DFT results

wurtzite OZn (No. 186), N(i) center, charge 0, spin 1/2, about Cs symmetry, nucleus: Zn with 4 O at 1.93 to 1.97 Å, 2.69 Å from the atom with the most spin, mean of 2 alike | r²SCAN on HSE06 geometries | quadrupole coupling eQVzz/h of ⁶⁷Zn: 25.9 MHz | net spin on the atom (in its Voronoi cell): 0.014 electrons